Calculated properties

With r2SCAN, we obtain for Ti8AlC4 (I4/m) a cell volume per atom of 13 Å3/atom.
With r2SCAN, we obtain for Ba4ZrO6 (I4/mmm) a cell volume per atom of 19 Å3/atom.
With r²SCAN+rVV10, we obtain for chalcopyrite GaAlAs2 a cell volume per atom of 23 Å3/atom.
Calculations on HfTa2C3 (P-3m1) with r2SCAN yield a cell volume per atom of 12 Å3/atom.
Calculations on Sc4TeS2 (Cmcm) with r2SCAN yield a cell volume per atom of 20 Å3/atom.
With r2SCAN, we obtain for Cd2GeS4 (I-42m) a cell volume per atom of 25 Å3/atom.
Calculations on Tb2MgNi2Cd2 (Cmmm) with r2SCAN yield a cell volume per atom of 21 Å3/atom.
With r2SCAN, we obtain for NaI3O8 (P-4) a cell volume per atom of 16 Å3/atom.
With r2SCAN, we obtain for GdMgIn (P-62m) a cell volume per atom of 26 Å3/atom.
Calculations on Bi6VO12 (R-3) with r2SCAN yield a cell volume per atom of 15 Å3/atom.
With r²SCAN+rVV10, we obtain for GeMo4S8 (F-43m) a cell volume per atom of 18 Å3/atom.
With rev-vdW-DF2, we obtain for NaTbO2 (I41/amd) a cell volume per atom of 14 Å3/atom.